Q: What does r2SCAN with half a core hole give for an O atom (neighbours Zn at 1.85 Å (which has 3 O), Zn at 1.97 Å (5 O), In at 2.09 Å (5 O); 2.97 Å from the defect) at an O vacancy (charge +2; the missing O was bonded to 2 In, 1 Ga and 1 Zn; nearest metals Zn at 2.5 Å, In at 2.5 Å, Ga at 2.7 Å, In at 2.8 Å and Zn at 3.1 Å) in InGaZnO₄ in the amorphous state (1 eV smearing, energy calibration from the experimental ZnO peak position) (remark: such values missed their lab check; a learned potential made the glass)?
A: The O K-edge absorption onset at a cross section of 0.25 Mb is 531.41 eV, the absorption-weighted mean photon energy ⟨E⟩ at the O K edge from 528 to 548 eV is 538.90 eV, the oxygen K-edge absorption peak energy (1st of 3 peaks) is 533.9 eV, the energy of the 2nd of 3 maxima in the oxygen K-edge X-ray absorption spectrum is 542.7 eV and the O K-edge absorption peak energy (3rd of 3 peaks) is 546.0 eV.